Simulation summary

monoclinic LaY5Bi6 (C2/m, #12) by WC → calculated band gap 0.00 eV
monoclinic GaAl2P3 (Cc, #9), -1% [100] uniaxial strain by hybrid DFT (HSE06) → calculated band gap 2.19 eV
trigonal Sc2CuInO5 (P3m1, #156), at 3 GPa by BLYP → calculated band gap 0.00 eV
MnCoNi2 (C2/m) by rVV10 → calculated band gap 0.00 eV
Nb4WSe10 (R3m) by r2SCAN+rVV10 → calculated band gap 0.00 eV
Cs2O, nanosheet by PBEsol+SOC (remark: doubtful: the pseudopotential, basis or grid may have caused an error) → calculated band gap 1.08 eV
tetragonal Ti3HfCN3 (P4/mmm, #123), +4.5% [110] uniaxial strain by rev-vdW-DF2 → calculated band gap 0.00 eV
cubic RbVBr6 (F-43m, #216) by HSEsol → calculated band gap 1.31 eV
tetragonal W2MnRu3 (P4/mmm, #123) by PBEsol+DMFT (remark: not the ground state) → calculated band gap 0.00 eV
TiBiO3 (R-3c) by hybrid DFT (HSE06) → calculated band gap 0.00 eV
rhombohedral NiCr2TiO6 (R3, #146) by DFT (r2SCAN) → calculated band gap 1.89 eV
Re6CoNi (P-6m2) by LDA (VWN) → calculated band gap 0.00 eV
tetragonal ScRh2PtB (P4/mmm, #123), in the unit cell of ScRh2NiB by mBEEF → calculated band gap 0.00 eV
Sr2Al3GaSe8 (Pm), on the lattice of Ba2Al3GaSe8 by DD-RSH-CAM → calculated band gap 4.21 eV
orthorhombic Lu2S2Te (Immm, #71) by rev-vdW-DF2 → calculated band gap 1.41 eV
cubic Ba2SrScO6 (Fm-3m, #225), at 4 GPa by WC → calculated band gap 0.00 eV
orthorhombic ScCo (Cmcm, #63) by DFT-PBEsol → calculated band gap 0.00 eV; vs lab value: ScCo (CsCl type, Pm-3m): band gap 0 eV (a metal, no gap)
monoclinic WPd2Se6 (C2/m, #12) by r2SCAN+rVV10 → calculated band gap 0.00 eV
trigonal SnSb2O6 (P-31m, #162) by PBE0@PBE → calculated band gap 2.60 eV
tetragonal Ge2Sn3ZnO6 (P4mm, #99), at 0.5 GPa by r2SCAN+rVV10 → calculated band gap 0.90 eV
monoclinic C8H10 (P21/c, #14), at 1 GPa by r2SCAN+D3(BJ) → calculated band gap 4.37 eV
rhombohedral BiNi2GaO6 (R3, #146), -2.4% (11-20) biaxial strain by hybrid DFT (HSE06) → calculated band gap 1.05 eV
hexagonal Y3NiZn2Al3 (P-62m, #189), -1% [0001] uniaxial strain by LAK → calculated band gap 0.00 eV
tetragonal ordered Cs1.5Rb0.5Se (P-4m2, #115), in the unit cell of Cs3RbS2 by DFT (r2SCAN) → calculated band gap 2.24 eV
monoclinic ZrSn2PtSe8 (P2/m, #10), at 1 GPa by HSE12 → calculated band gap 1.03 eV
rhombohedral Y2SSe2 (R3m, #160), in the unit cell of Bi2SSe2 by HSE06+D3(BJ) → calculated band gap 2.76 eV
triclinic Mg2V2O7 (P-1, #2), -3% (001) biaxial strain by DFT-PBEsol → calculated band gap 2.83 eV
orthorhombic ScGeTe4 (Cmc21, #36) by rev-vdW-DF2 → calculated band gap 0.00 eV
trigonal FeAg3C6N6 (P-31m, #162) by mBEEF → calculated band gap 0.00 eV
cubic Sr2MnReO6 (Fm-3m, #225) by AM05+SOC (remark: doubtful) → calculated band gap 0.00 eV
orthorhombic SrSiOSe2 (P212121, #19) by r2SCANh → calculated band gap 4.48 eV
monoclinic HgGeSe (C2/m, #12) by hybrid DFT (HSE06) → calculated band gap 0.00 eV